- unsupported (001) nanosheet comprising 6 cationic layers of orthorhombic Pca21-HfO$_{2}$, polar direction [001], 1×2 periodicity, 2 each of OH⁻/H⁺ adsorbed on the positive/negative surface, 1 Hf-site Be and 1 V_O, all per 52 Å² cell, dopants in the film's center: LDA on r2SCAN+rVV10 geometries (remark: not checked against measurements; the doped film is only metastable) solution energy (taking up wurtzite BeO and giving off monoclinic HfO2) 2.219 eV per Be